{"formula": "FeS2O6F2", "sg": "#5", "xc": "PBEsol+U+V (U and V by linear response)", "maximum local magnetic moment (PBEsol+U+V) [Bohr magnetons]": 3.49}
{"formula": "AgMn2FeSe4", "sg": "#121", "case": "element: Fe", "xc": "PBEsol+U+V (U and V by linear response)", "maximum local magnetic moment (PBEsol+U+V) [Bohr magnetons]": 4.39}
{"formula": "TlHg2AuO4", "sg": "I4/m", "case": "element: Au", "xc": "PBEsol+U+V (U and V by linear response)", "maximum local magnetic moment (PBEsol+U+V) [Bohr magnetons]": 0.00}
{"formula": "Fe3TiO6", "sg": "#1", "case": "element: Fe", "xc": "PBEsol+U+V (U and V by linear response)", "maximum local magnetic moment (PBEsol+U+V) [Bohr magnetons]": 3.88}
{"formula": "Mn2GeO4", "sg": "#122", "case": "element: Mn", "xc": "PBEsol+U+V (U and V by linear response)", "maximum local magnetic moment (PBEsol+U+V) [Bohr magnetons]": 4.09}
{"formula": "Ruddlesden-Popper Sr2TiO4", "case": "element: Ti", "xc": "PBEsol+U+V (U and V by linear response)", "maximum local magnetic moment (PBEsol+U+V) [Bohr magnetons]": 0.00}
{"formula": "FeB2O4", "sg": "#2", "case": "element: Fe", "xc": "PBEsol+U+V (U and V by linear response)", "maximum local magnetic moment (PBEsol+U+V) [Bohr magnetons]": 3.47}
{"formula": "FeF4", "sg": "#14", "case": "element: Fe", "xc": "PBEsol+U+V (U and V by linear response)", "maximum local magnetic moment (PBEsol+U+V) [Bohr magnetons]": 3.08}
{"formula": "RbVBr3", "sg": "#194", "case": "element: V", "xc": "PBEsol+U+V (U and V by linear response)", "maximum local magnetic moment (PBEsol+U+V) [Bohr magnetons]": 2.57}
{"formula": "Sr2FeTiO6", "sg": "#166", "case": "element: Fe", "xc": "PBEsol+U+V (U and V by linear response)", "maximum local magnetic moment (PBEsol+U+V) [Bohr magnetons]": 3.88}
{"formula": "LiSrCrF6", "sg": "#163", "case": "element: Cr", "xc": "PBEsol+U+V (U and V by linear response)", "maximum local magnetic moment (PBEsol+U+V) [Bohr magnetons]": 2.39}
{"formula": "Ca2MnCl6", "sg": "C2/m", "case": "element: Mn", "xc": "PBEsol+U+V (U and V by linear response)", "maximum local magnetic moment (PBEsol+U+V) [Bohr magnetons]": 4.50}
{"formula": "Cs2Co2O5", "sg": "#15", "case": "element: Co", "xc": "PBEsol+U+V (U and V by linear response)", "maximum local magnetic moment (PBEsol+U+V) [Bohr magnetons]": 2.71}
{"formula": "β-MnO2", "sg": "P42/mnm", "case": "element: Mn", "xc": "PBEsol+U+V (U and V by linear response)", "maximum local magnetic moment (PBEsol+U+V) [Bohr magnetons]": 2.67}
{"formula": "CaMnSi2O6", "sg": "#5", "case": "element: Mn", "xc": "PBEsol+U+V (U and V by linear response)", "maximum local magnetic moment (PBEsol+U+V) [Bohr magnetons]": 4.23}
{"formula": "Li4Fe3F12", "sg": "#1", "case": "element: Fe", "xc": "PBEsol+U+V (U and V by linear response)", "maximum local magnetic moment (PBEsol+U+V) [Bohr magnetons]": 3.90}
{"formula": "Al2VO4", "sg": "#74", "case": "element: V", "xc": "PBEsol+U+V (U and V by linear response)", "maximum local magnetic moment (PBEsol+U+V) [Bohr magnetons]": 2.19}
{"formula": "Rb2CuNiF6", "sg": "C2", "case": "element: Cu", "xc": "PBEsol+U+V (U and V by linear response)", "maximum local magnetic moment (PBEsol+U+V) [Bohr magnetons]": 1.72}
{"formula": "Sr4MnO5", "sg": "#12", "case": "element: Mn", "xc": "PBEsol+U+V (U and V by linear response)", "maximum local magnetic moment (PBEsol+U+V) [Bohr magnetons]": 3.87}
{"formula": "VMo3O6", "sg": "R3", "case": "element: Mo", "xc": "PBEsol+U+V (U and V by linear response)", "maximum local magnetic moment (PBEsol+U+V) [Bohr magnetons]": 1.71}
{"formula": "MgMn2Cl6", "sg": "#12", "case": "element: Mn", "xc": "PBEsol+U+V (U and V by linear response)", "maximum local magnetic moment (PBEsol+U+V) [Bohr magnetons]": 4.49}
{"formula": "Cs2MnO3", "sg": "#5", "case": "element: Mn", "xc": "PBEsol+U+V (U and V by linear response)", "maximum local magnetic moment (PBEsol+U+V) [Bohr magnetons]": 2.38}
{"formula": "RbLiMnO2", "sg": "#119", "case": "element: Mn", "xc": "PBEsol+U+V (U and V by linear response)", "maximum local magnetic moment (PBEsol+U+V) [Bohr magnetons]": 3.90}
{"formula": "Sr3Fe2O5", "sg": "#71", "case": "element: Fe", "xc": "PBEsol+U+V (U and V by linear response)", "maximum local magnetic moment (PBEsol+U+V) [Bohr magnetons]": 3.32}
{"formula": "TiVF6", "sg": "Fm-3m", "case": "element: Ti", "xc": "PBEsol+U+V (U and V by linear response)", "maximum local magnetic moment (PBEsol+U+V) [Bohr magnetons]": 2.22}
{"formula": "LiCoF4", "sg": "#30", "case": "element: Co", "xc": "PBEsol+U+V (U and V by linear response)", "maximum local magnetic moment (PBEsol+U+V) [Bohr magnetons]": 2.99}
{"formula": "Rb2MnPdF6", "sg": "#123", "case": "element: Pd", "xc": "PBEsol+U+V (U and V by linear response)", "maximum local magnetic moment (PBEsol+U+V) [Bohr magnetons]": 4.17}
{"formula": "K3CoF6", "sg": "#87", "case": "element: Co", "xc": "PBEsol+U+V (U and V by linear response)", "maximum local magnetic moment (PBEsol+U+V) [Bohr magnetons]": 3.04}
{"formula": "Fe3CrO6", "sg": "#148", "case": "element: Fe", "xc": "PBEsol+U+V (U and V by linear response)", "maximum local magnetic moment (PBEsol+U+V) [Bohr magnetons]": 3.87}
{"formula": "Co2(PO4)F", "sg": "#141", "case": "element: Co", "xc": "PBEsol+U+V (U and V by linear response)", "maximum local magnetic moment (PBEsol+U+V) [Bohr magnetons]": 2.63}
{"formula": "Mn2InO4", "sg": "Imma", "case": "element: Mn", "xc": "PBEsol+U+V (U and V by linear response)", "maximum local magnetic moment (PBEsol+U+V) [Bohr magnetons]": 4.00}
{"formula": "V2F5", "sg": "#15", "case": "element: V", "xc": "PBEsol+U+V (U and V by linear response)", "maximum local magnetic moment (PBEsol+U+V) [Bohr magnetons]": 2.22}